## bare W(110) surface, reaction HfCp2Cl2 → Hf(C5H5)2Cl* + Cl* (HfCp2Cl2 = dichlorobis(cyclopentadienyl)hafnium) at a full inhibitor layer of butanethiol (bound by BuSH → C4H9S* + ½ H2; 6.1 per nm²), less one molecule per cell,, 1.48 nm² slab cell, gas phase at 10 Pa
transition-state theory on optB88-vdW//r²SCAN+rVV10 results
remark: not checked against measurements; a product has no bond to the surface, and might desorb; from a constrained structure, not a true saddle; its electronic state is in doubt; the product can fall back, so it assumes a further step that takes 1 s; the reference layer relaxed to a lower form; with estimated vibrations
log10 of the site-normalised net rate (s⁻¹) at 150 °C, parallel reactions not considered: -19.9
log10 of the site-normalised net rate (s⁻¹) at 250 °C, parallel reactions not considered: -19.0
log10 of the site-normalised net rate (s⁻¹) at 350 °C, parallel reactions not considered: -18.3

## clean (100) surface of TiN, reaction [C6H5N]H* + InCp → [C6H5N]In* + CpH (InCp = (cyclopentadienyl)indium) at a full inhibitor layer of aniline (bound by aniline → C6H6N* + ½ H2; 4.5 per nm²), less one molecule per cell,, 1.78 nm² slab cell, gas phase at 10 Pa
transition-state theory on optB88-vdW//r²SCAN+rVV10 results
remark: not checked against measurements; its electronic state is in doubt; with estimated vibrations
log10 of the site-normalised net rate (s⁻¹) at 150 °C, parallel reactions not considered: -10.0
log10 of the site-normalised net rate (s⁻¹) at 250 °C, parallel reactions not considered: -8.1
log10 of the site-normalised net rate (s⁻¹) at 350 °C, parallel reactions not considered: -6.7

## amorphous SiO₂ with 4.1 OH/nm², reaction O-[C4H12NSi]* + Mo(NMe2)4 → O-Mo(NMe2)3* + [C4H12NSi]NMe2 (Mo(NMe2)4 = tetrakis(dimethylamido)molybdenum) at a full inhibitor layer of bis(dimethylamino)dimethylsilane (bound by SiMe2(NMe2)2 + H* → SiC4H12N* + C2H7N; 2.1 per nm²), 1.45 nm² slab cell, gas phase at 10 Pa
transition-state theory on HSE06-D3(BJ)//r²SCAN+rVV10 results
remark: not checked against measurements; from a constrained structure, not a true saddle; its electronic state is in doubt; one patch of a glass that a learned potential made; the slab has a lower form; with estimated vibrations
log10 of the site-normalised net rate (s⁻¹) at 150 °C, parallel reactions not considered: -35.7
log10 of the site-normalised net rate (s⁻¹) at 250 °C, parallel reactions not considered: -29.8
log10 of the site-normalised net rate (s⁻¹) at 350 °C, parallel reactions not considered: -25.8

## bare Cu(111) surface, reaction HfCp2Me2 → HfC11H13* + CH3* (HfCp2Me2 = bis(cyclopentadienyl)dimethylhafnium) at a full inhibitor layer of 3-hexyne (bound by hexyne → C6H9* + ½ H2; 2.7 per nm²), 1.48 nm² slab cell, gas phase at 10 Pa
transition-state theory on rev-vdW-DF2//r²SCAN+rVV10 results
remark: not checked against measurements; a higher saddle may lie on the way; a surface atom is drawn up, over an unknown barrier; an unconfirmed saddle; the product can fall back, so it assumes a further step that takes 1 s; with estimated vibrations
log10 of the site-normalised net rate (s⁻¹) at 150 °C, parallel reactions not considered: -45.1
log10 of the site-normalised net rate (s⁻¹) at 250 °C, parallel reactions not considered: -39.2
log10 of the site-normalised net rate (s⁻¹) at 350 °C, parallel reactions not considered: -35.2

## bare Ru(0001) surface, reaction Si(OH)(OtBu)3 → Si(OH)(OtBu)2* + OtBu* (Si(OH)(OtBu)3 = tris(tert-butoxy)(hydroxy)silane) at a full inhibitor layer of butanethiol (bound by BuSH → C4H9S* + ½ H2; 5.7 per nm²), 1.57 nm² slab cell, gas phase at 10 Pa
transition-state theory on optB88-vdW//r²SCAN+rVV10 results
remark: not checked against measurements; a surface atom is drawn up, over an unknown barrier; from a constrained structure, not a true saddle; the final products' energy is unknown; with estimated vibrations
log10 of the site-normalised net rate (s⁻¹) at 150 °C, parallel reactions not considered: -77.1
log10 of the site-normalised net rate (s⁻¹) at 250 °C, parallel reactions not considered: -63.2
log10 of the site-normalised net rate (s⁻¹) at 350 °C, parallel reactions not considered: -53.7

## amorphous HfO₂ with 6.7 OH/nm², reaction O-H* + Hf(NMe2)4 → O-Hf(NMe2)3* + HNMe2 (Hf(NMe2)4 = tetrakis(dimethylamido)hafnium) at a full inhibitor layer of pinacolborane (bound by HBpin + H* → BC6H12O2* + H2; 3.3 per nm²), less one molecule per cell,, 1.19 nm² slab cell, gas phase at 10 Pa
transition-state theory on rev-vdW-DF2//r²SCAN+rVV10 results
remark: not checked against measurements; a surface atom is drawn up, over an unknown barrier; an unconfirmed saddle; one patch of a glass that a learned potential made; the separated products may be too high; with estimated vibrations
log10 of the site-normalised net rate (s⁻¹) at 150 °C, parallel reactions not considered: -31.2
log10 of the site-normalised net rate (s⁻¹) at 250 °C, parallel reactions not considered: -26.3
log10 of the site-normalised net rate (s⁻¹) at 350 °C, parallel reactions not considered: -22.9

## clean (110) surface of NiAl, reaction HfCl4 → HfCl3* + Cl* at a full inhibitor layer of butanethiol (bound by BuSH → C4H9S* + ½ H2; 6.5 per nm²), less one molecule per cell,, 0.92 nm² slab cell, gas phase at 10 Pa
transition-state theory on optB88-vdW//r²SCAN+rVV10 results
remark: not checked against measurements; the product can fall back, so it assumes a further step that takes 1 s; the reference layer relaxed to a lower form; with estimated vibrations
log10 of the site-normalised net rate (s⁻¹) at 150 °C, parallel reactions not considered: -15.0
log10 of the site-normalised net rate (s⁻¹) at 250 °C, parallel reactions not considered: -12.6
log10 of the site-normalised net rate (s⁻¹) at 350 °C, parallel reactions not considered: -12.5

## bare Mo(110) surface, reaction Mo(CO)6 → Mo(CO)5* + CO* at a full inhibitor layer of octylphosphonic acid (bound by OctPO3H2 → PC8H18O3* + ½ H2; 5.9 per nm²), 1.54 nm² slab cell, gas phase at 10 Pa
transition-state theory on rev-vdW-DF2//r²SCAN+rVV10 results
remark: not checked against measurements; from a constrained structure, not a true saddle; the final products' energy is unknown; the inhibitors move aside, over an unknown barrier; with estimated vibrations
log10 of the site-normalised net rate (s⁻¹) at 150 °C, parallel reactions not considered: -167.4
log10 of the site-normalised net rate (s⁻¹) at 250 °C, parallel reactions not considered: -136.1
log10 of the site-normalised net rate (s⁻¹) at 350 °C, parallel reactions not considered: -114.8